Simulation summary

NaScO2 (space group I41/amd) (under 1.5 GPa pressure) was studied in DFT-HSE06, where its calculated bandgap energy equals 5.33 eV.
InFeO3 (space group Pm-3m) was studied in DFT-PBE (remark: doubtful: it includes the strain energy of another functional's geometry), where its formation energy per atom equals -0.98 eV per atom.
Within MACE-MPA-0 (machine-learned potential), Ru2Pt (space group C2/m) is found to have an average volume per atom of 14.4 Å3/atom.
Ag2MnV3O8 (space group R3m) was studied in SevenNet-0 (machine-learned potential) (remark: not the ground state), where its isotropic shear modulus μ (Hill approximation) equals 16.36 GPa, its Young's modulus (Voigt–Reuss–Hill average) equals 45.51 GPa, its C11 equals 126.0 GPa, its C12 equals 62.37 GPa, its C13 equals 43.26 GPa and its C33 equals 89.75 GPa.